Task: estimate the r2SCAN+rVV10 with HSE06 band edges result for SnSe on MoSSe.
Answer: conduction band offset (SnSe relative to MoSSe) 0.382 eV

Task: estimate the r2SCAN+rVV10 result for a Pnma MoO$_3$(100)/I$\bar{4}$2d CuGaSe$_2$(110) junction.
Answer: work of separation 0.407 J/m², shortest nearest-neighbor distance across the interface 1.95 Å and interfacial dipole energy 1.30 eV

Task: estimate the r2SCAN+rVV10 with HSE06 band edges result for P6$_3$/mmc Zr(0001) on a P$\bar{3}$m1 La$_2$O$_3$(0001) substrate (remark: this method failed a lab check: a barrier's change between two metals on one substrate).
Answer: φ$_{Bn}$ 1.04 eV and φ$_{Bp}$ 4.23 eV

Q: What does r2SCAN give for Fe5Ni4 (space group I4/mmm)?
A: The B$_0$ is 192 GPa.

Q: What does r2SCAN+rVV10 with HSE06 band edges give for the I4/mmm Th$_2$N$_2$Te(103)/C2 BaTi$_2$O$_5$(10$\bar{1}$) interface?
A: The valence band offset (Th$_2$N$_2$Te relative to BaTi$_2$O$_5$) is 2.86 eV and the conduction band offset (Th$_2$N$_2$Te relative to BaTi$_2$O$_5$) is 1.34 eV.

Q: What does r2SCAN+rVV10 with HSE06 band edges give for the R$\bar{3}$m YOF(0001)/P$\bar{3}$m1 CaCd$_2$As$_2$(0001) interface?
A: The valence band offset (YOF relative to CaCd$_2$As$_2$) is -3.77 eV and the conduction band offset (YOF relative to CaCd$_2$As$_2$) is 1.99 eV.

Task: estimate the r2SCAN+rVV10 with HSE06 band edges result for Pnma PtSi(011) on an I4/mmm Bi$_2$O$_2$Se(112) substrate (remark: this method failed a lab check: a barrier's change between two metals on one substrate).
Answer: φ$_{Bn}$ -0.677 eV and φ$_{Bp}$ 1.63 eV

Task: estimate the r2SCAN with HSE06 band edges result for the Ta/Ge(111) contact.
Answer: φ$_{Bn}$ 0.450 eV and φ$_{Bp}$ 0.202 eV
In the lab, Ta on Ge shows a Schottky barrier for electrons of 0.552 eV (n-type, sputtered, no nitrogen).

Task: estimate the r2SCAN+rVV10 result for a P6$_3$/mmc CrSb(10$\bar{1}$1)/P4$_2$/m PdS(001) junction.
Answer: shortest nearest-neighbor distance across the interface 2.28 Å and interfacial dipole energy -1.62 eV

Task: estimate the r2SCAN+rVV10 result for Pbcn Rh2S3(100) on Fd-3m ZnCr2O4(100).
Answer: shortest nearest-neighbor distance across the interface 2.07 Å and interfacial dipole energy -0.683 eV

Q: What does r2SCAN+rVV10 give for a P$\bar{3}$m1 Ag$_2$F(10$\bar{1}$0)/P6$_3$/mmc Ru(10$\bar{1}$0) junction?
A: The work of separation is 2.29 J/m², the shortest nearest-neighbor distance across the interface is 2.05 Å and the work function of Ag$_2$F minus that of Ru is 0.201 eV.

Task: estimate the r2SCAN result for an amorphous SiO$_2$–HfO$_2$ dielectric stack incorporating a layer of Gd–Zr–O with cation fractions of 75% Gd and 25% Zr (remark: a learned potential made the glass).
Answer: ΔV$_T$ -0.244 V, thickness increase 2.61 Å and (E − E$_{crystalline}$ oxide) per cation -0.064 eV

Q: What does r2SCAN give for Y on Al$_2$O$_3$ (remark: a learned potential made the glass)?
A: The workfunction of the detached gate metal is 3.01 eV.

Q: What does r2SCAN give for the Ta/BeTe(001) contact?
A: The areal energy density of the interface is 1.14 J/m².

Q: What does r2SCAN+rVV10 with HSE06 band edges give for Fd$\bar{3}$m ZrMo$_2$(100) on a Cmc2$_1$ Ca$_3$Ti$_2$O$_7$(100) substrate (remark: this method failed a lab check: a barrier's change between two metals on one substrate)?
A: The φ$_{Bn}$ is 0.268 eV and the φ$_{Bp}$ is 3.76 eV.

Task: estimate the r2SCAN+rVV10 result for a F$\bar{4}$3m ZnTe(100)/I$\bar{4}$2m Cu$_2$CdGeTe$_4$(001) junction.
Answer: work of separation 0.913 J/m², shortest nearest-neighbor distance across the interface 2.56 Å and interfacial dipole energy 0.560 eV